DFT results

## rhombohedral perovskite lanthanum aluminium oxide, N–Mg defect pair (N_O–Mg_Al), charge +2, C1 symmetry, local vibrational mode: the highest of 2 found about its light atoms
r2SCAN meta-GGA results
remark: its lab check passed, but had no case like this
ω_harm: 913 cm-1
ν̃_harm (¹⁴N → ¹⁵N at the defect's N): 903 cm-1

## amorphous InGaZnO_x (In/Ga/Zn molar ratio 3/1/1), O atom (neighbours In at 2.09 Å (which has 5 O), In at 2.14 Å (6 O), In at 2.18 Å (6 O), In at 2.31 Å (6 O)), pristine, quenched model 7, 1 eV broadening, energies calibrated against the measured ZnO peak
r2SCAN with half a core hole results
remark: such values missed their lab check; a learned potential made the glass
O K-edge absorption onset at a cross section of 0.25 Mb: 531.66 eV
intensity-weighted mean energy of the O K-edge absorption (528–548 eV): 538.33 eV
position of the 1st of 2 absorption peaks at the O K edge: 534.0 eV
photon energy of O K-edge absorption peak 2 of 2: 539.4 eV

## amorphous In-Ga mixed oxide with a molar In-to-Ga ratio of 2:1, O atom (neighbours In at 2.08 Å (which has 5 O), In at 2.15 Å (5 O), In at 2.15 Å (5 O), In at 2.42 Å (6 O)), pristine, quenched model 1, 1 eV broadening, energies calibrated against the measured ZnO peak
r2SCAN with half a core hole results
remark: such values missed their lab check; a learned potential made the glass
O K-edge absorption onset at a cross section of 0.25 Mb: 531.62 eV
intensity-weighted mean energy of the O K-edge absorption (528–548 eV): 538.37 eV
position of the 1st of 2 absorption peaks at the O K edge: 533.7 eV
photon energy of O K-edge absorption peak 2 of 2: 538.3 eV

## In(OH)2(H2O)-AsH2 + H2O2 reaction in water (In–As bond oxidation, cluster model of InAs), 1 M etchant, +3 explicit H2O, multi-step oxidation
PBE0-D3(BJ)/SMD//B3LYP-D4 results
remark: this method missed its lab check; includes the metal's uptake of water; the metal may hold too few waters
Gibbs energy of the intermediate relative to the separated reactants (with the bond whole and no new group other than water on the metal after the oxidant has split, 25 °C): -262.0 kJ/mol
free energy of the second transition state (In–As bond breaking) relative to the isolated reactants at 25 °C: -248.3 kJ mol⁻¹

## bimolecular gas-phase exchange RhF6 + SiH2I2 → RhF5I + SiH2FI
ωB97X-D3(BJ) results
transition-state entropy at 298 K and 1 bar (relative to the separated reactants, quartet path, step 2 of 2): -134.8 J/(mol K)
zero-point contribution to the transition-state enthalpy (relative to the separated reactants, quartet path, step 2 of 2): 0.6 kJ/mol

## 4H-carborundum, N–Al defect pair (N_C–Al_Si), 4H polytype, charge 0, on the Si site with 4 C at 1.88 to 1.89 Å and the C site with 4 Si at 1.88 to 1.90 Å, atom: N with 3 Si at 1.86 to 1.87 Å and 1 Al at 2.00 Å, part of the defect
r2SCAN meta-GGA results
QTAIM atomic charge of N in the ground state: -2.33 e

## Hf(NH3)Cl* → Hf(HCl)(NH2)* on Hf/N-terminated HfN(100)
harmonic transition-state theory on rev-vdW-DF2 results
remark: this method missed its lab check on barriers; the path's real top is probably higher; probably too high; only an estimate, as no saddle converged; a reactant or product has no intact minimum
log10(k_1/s⁻¹), forward step, T = 200 °C: -3.5
log10(k_1/s⁻¹), forward step, T = 300 °C: -0.6
log10(k_1/s⁻¹), forward step, T = 400 °C: 1.4

## the sublimation Y2(OtBu)2(C5H5)4(s) → Y2(OtBu)2(C5H5)4(g), molecular crystal, space group P21/c, 2 formula units per primitive cell, hypothetical packing copied from the Er analogue
r2SCAN+rVV10//rev-vdW-DF2 results
remark: the same calculation in rev-vdW-DF2 missed its lab check on differences between like compounds
vibrationless sublimation energy Δ_subE at 0 K: 177.4 kJ mol⁻¹
latent heat of sublimation at 298 K: 173.3 kJ mol⁻¹

## Pt(001)/P4mm-KNbO3(001)/Pt(001) junction in short circuit, 16 cation planes thick, ending in NbO2 below and KO above, fcc Pt strained to fit the film, abrupt single-domain model, polarized toward the top interface, at the interface that the polarization points toward
r2SCAN+rVV10 results
remark: not checked against measurements
interface distance d from the film's terminal cations to the electrode's first atomic layer: 2.58 angstrom
intralayer buckling of the electrode's 1st layer: 0.43 angstrom
Bader charge per unit area of the electrode half nearer the interface: 0.21 e/nm²
mean QTAIM charge of the outermost O atoms in the film: -1.09 e
signed distance from the film's outermost cation plane to its outermost oxygen atom (outward positive): 0.15 angstrom

## Ni_5 on clean TaC(100), not reacted with the substrate
r2SCAN+rVV10 results
remark: this method missed its lab check
heaped or upright minus flat-lying energy difference: 0.11 eV

## fluorinated α-Al2O3(0001) with 10.2 F/nm², ligand transfer F* + AlCl2(CH3) → Cl* + AlFCl(CH3), which hands Cl to a top Al atom (originally bonded to 2 O and 2 F), simulation cell with a 1.37 nm² cross-section parallel to the surface
rev-vdW-DF2//r2SCAN+rVV10 results
remark: not checked against measurements; the starting site has a lower form
energy of the most stable bound state found, relative to the separated reactants: -1.64 eV
energy change from the most tightly bound state found to the separated products: 1.59 eV

## gold dialuminide (AuAl2) [Fm-3m, no. 225], unsupported nanowire of diameter 0.77 nm with its axis along [110], made, modeled as a periodic Al7Au4 cell of 11 atoms
RPBE on rescaled r2SCAN geometries results
g(E_F), electronic density of states per atom at the Fermi level: 0.393 states/(eV atom)

## amorphous Ga2O3, O atom (neighbours Ga at 1.82 Å (which has 4 O), Ga at 1.90 Å (6 O), Ga at 1.96 Å (6 O)), defect-free, quenched sample 8, 1 eV broadening, energy scale calibrated to ZnO's measured peak
LAK with a full core hole on r2SCAN geometries results
remark: not checked against measurements; a learned potential made the glass
maximum cross-section σ_max of the 1st of 2 O K-edge absorption peaks: 1.04 Mb
O K-edge XAS peak cross-section (peak 2 of 2): 0.94 Mb

## (101) surface of α-cristobalite SiO2 with 4.9 Q³ silanols per nm², reaction O-GaEt2* + H2 → O-GaHEt* + C2H6 (co-reactant's ligand exchange; following O-H* + GaEt3 → O-GaEt2* + C2H6; the grafted Ga is bonded to one O and one OH of the surface), calculated in a cell of 1.63 square nanometers
r2SCAN+rVV10 results
energy of the slab's highest occupied state with respect to vacuum prior to reaction: -6.14 eV
slab ε_LUMO referenced to the vacuum level (before reaction): -1.47 eV
change in the supercell dipole moment along the outward surface normal from the pre-reaction surface to the TS: 0.20 e Å

## tetragonal strontium titanium trioxide [I4/mcm, no. 140], Ti-site Rh (Rh_Ti), charge 0, spin 1/2, about C1 symmetry, nucleus: Ti with 6 O at 1.87 to 2.04 Å, 3.95 Å from the atom with the most spin
HSE06 hybrid DFT results
remark: not checked against measurements; some of the distortion may be the host's own
C_Q(⁴⁷Ti): 3.51 MHz
η_Q: 0.32

## amorphous Ga-Zn mixed oxide with a molar Ga-to-Zn ratio of 2:1, O atom (bonded to 2 Ga and 2 Zn; to 1 Ga and 2 Zn without the defect; 2.75 Å from the defect) at interstitial H (charge -1; as H on metal; nearest metals Ga at 1.6 Å, Zn at 2.5 Å, Zn at 3.0 Å, Zn at 3.1 Å and Zn at 3.2 Å)
r2SCAN meta-GGA results
remark: not checked against measurements; a learned potential made the glass; usually not the lowest form at this charge; without the cell's charged background, about 0.2 eV higher per unit of positive charge; with the core hole its sign may differ
ΔE_B(O 1s, initial state) with respect to the pristine-film O average: -0.86 eV
initial-state contribution to the O 1s binding energy shift, referenced to the same atom with no defect present: -0.32 eV